Simulation summary

crystal	symmetry	case	method	result
4H-SiC	-	pair made of a substitutional vanadium impurity at the silicon site and a carbon monovacancy, 4H polytype, charge 0, spin 1/2, on the hexagonal site of C and the hexagonal site of Si, about Cs symmetry, nucleus: Si with 3 C at 1.86 to 1.90 Å, 2.79 Å from the atom with the most spin, mean of 2 alike	r2SCAN on HSE06 geometries	net unpaired spin inside the atomic Voronoi polyhedron 0.018 electrons
monoclinic HfO2	P21/c, #14	carbon-tungsten pair (C_O–W_Hf), charge -1, spin 1/2, on the O site with 4 Hf at a mean 2.20 Å, about C1 symmetry, nucleus: Hf with 6 O at 2.04 to 2.27 Å and 1 C at 2.26 Å, 3.24 Å from the atom with the most spin	HSE06	net unpaired spin inside the atomic Voronoi polyhedron -0.008 electrons; PAW-sphere p spin population of the atom -0.001 electrons; d contribution to the site's PAW-sphere spin magnetisation -0.006 electrons